DFT results

formula; theory; remark; ρ (insulator) [g/cc]; high-frequency dielectric constant of the insulator
SiO0.8N0.8 gate dielectric on Si; r²SCAN; "a learned potential made the glass; this method failed its lab check"; 2.489; 2.884